{"formula": "Pb6SSe2Te3", "sg": "P3m1", "case": "Br substituting for Se (site 2 of 2), 1 in 8", "xc": "r²SCAN+rVV10", "computed widest DOS gap near the Fermi level EF [eV]": 0.586, "computed highest occupied to lowest unoccupied eigenvalue gap [eV]": 0.000}